{"formula": "LaAuAs", "sg": "P63/mmc, No. 194", "xc": "r2SCAN", "ρ_calc [g/cm³]": 9.504, "mean distance to the closest neighbouring atom [Å]": 2.801, "lattice constant a [Å]": 4.401, "lattice constant c [Å]": 8.557, "average distance from the Au site to its 3 nearest neighbors [Å]": 2.541}
{"formula": "Cs2Na2OAt2", "sg": "I4/mmm", "xc": "r2SCAN", "lattice constant a [Å]": 5.284, "lattice constant c [Å]": 18.69, "ρ_calc [g/cm³]": 4.759, "mean distance to the closest neighbouring atom [Å]": 2.922, "mean nearest-neighbour (NN) distance of sodium for a coordination number of 2 [Å]": 2.642}
{"formula": "NiAs-type ScTe", "xc": "LDA", "cell volume per atom [A^3/atom]": 23.7}
{"formula": "CsHgBiBr3Cl3", "sg": "P1, No. 1", "case": "in the unit cell of RbHgBiBr3Cl3", "xc": "HSE06", "calculated minimum vertical band gap [eV]": 3.916}
{"formula": "Ti2Al", "sg": "P63/mmc, No. 194", "xc": "SCAN+rVV10", "cell volume per atom [A^3/atom]": 16.3}
{"formula": "BaPdSnSi2", "sg": "I4mm", "xc": "SevenNet-l3i5 (machine-learned potential)", "bulk elastic modulus [GPa]": 62}
{"formula": "BaNiZnF6", "sg": "P312, No. 149", "xc": "WC", "cell volume per atom [A^3/atom]": 15.2}
{"formula": "Pd2CuAl3", "sg": "P4/mmm, No. 123", "xc": "PET-OMat-S (machine-learned potential)", "C44 [GPa]": 77.95, "Poisson's ratio νH in the Hill approximation": 0.349}
{"formula": "NaAgF2", "sg": "P21/m, No. 11", "case": "uniaxial strain ε = +1% along [100]", "xc": "LDA", "energy relative to the unstrained structure [meV atom⁻¹]": 0.324, "applied uniaxial stress (σ > 0 for tension) [GPa]": 0.818}
{"formula": "ordered In0.5Al0.5P0.5As0.5", "sg": "R3m, No. 160", "case": "(0001) in-plane biaxial strain of +1%", "xc": "r2SCAN", "cell volume per atom [A^3/atom]": 24.6}
{"formula": "IrRhP2S2", "sg": "P21", "xc": "SCAN", "remark": "doubtful: it includes the strain energy of another functional's geometry", "enthalpy of formation [eV atom⁻¹]": -0.89}
{"formula": "ordered Ba0.25Ca0.75Pb2", "sg": "R32, No. 155", "xc": "TASK", "density of states within about 0.4 eV of the Fermi energy [states/eV per atom]": 0.313}